Simulation summary

compound & system & functional & remark & result \\
\hline
(2×1) Si(100) with one hydrogen atom chemisorbed on each atom of the surface dimers & etch step (*Si)2(*SiH)SiF + HF(g) + H2O(g) → (*Si)(*SiH)SiF2 + *SiH + H2O(g) (HF breaking the Si-Si back bond, with H2O as the proton's relay; doped with P; P in place of a subsurface Si, two bonds from the site), 1.18 nm² slab model & r2SCAN+rVV10 & a state is metallic, and so sensitive to the k-mesh; its k-points omit Γ, so the gap may be too wide & calculated band gap of the thin slab before the reaction step, including surface states 0.00 eV \\
m-Hf$_{0.5}$Zr$_{0.5}$O$_2$ ($\bar{1}$11) slab in vacuum (P21/c, 6 cation layers) & layer-ordered Hf/Zr, (2×1) surface cell, no adsorbates, 2 La on Hf sites with 1 O vacancy per 88 Å² cell, dopants in the middle layers & r2SCAN on r2SCAN+rVV10 geometries & not checked against measurements & energy to incorporate lanthanum from hexagonal La$_2$O$_3$ while expelling monoclinic HfO$_2$ 1.123 eV per La; abs. change in face-to-face E$_{vac}$ offset (doped vs. undoped) 0.34 eV \\
ZnO & substitutional copper impurity at the zinc site (Cu$_{\mathrm{Zn}}$), total spin moment of 2 μB in the +1 charge state and 1 μB in the 0 charge state & HISS & from an extrapolated curve; such barriers missed their lab check, and real ones can be far lower & classical electron trapping barrier from configuration-coordinate potential energy curves, defect charge +1 before capture 1.52 eV; activation barrier for capture of an electron at charge +1, Marcus model 1.72 eV; Marcus barrier for valence-band hole capture by the 0 charge state 0.10 eV \\
β-Si$_3$N$_4$(0001) with respective NH$_2$ and NH surface densities of 6.0 and 6.0 nm⁻² & reaction Si-N-H* + TaCl5 → Si-N-TaCl4* + HCl (next cycle's ligand exchange; following N-H* + SiCl4 → N-SiCl3* + HCl and then N-SiCl3* + NH3 → N-SiCl2(NH2)* + HCl and then N-SiCl2(NH2)* + NH3 → N-SiCl(NH2)2* + HCl and then N-SiCl(NH2)2* + NH3 → N-Si(NH2)3* + HCl; the grafted Si is bonded to one NH of the surface), lateral cell size 1.50 nm² & HSE06-D3(BJ)//r2SCAN+rVV10 & r2SCAN+rVV10 missed its lab check on barriers; a higher saddle may lie on the way & forward barrier from the adsorbed state 1.04 eV; energy of the transition state with respect to the infinitely separated reactants -0.88 eV; activation energy of the back reaction from an intermediate 0.41 eV; overall energy barrier including desorption (largest rise from any state to a subsequent one) 1.12 eV \\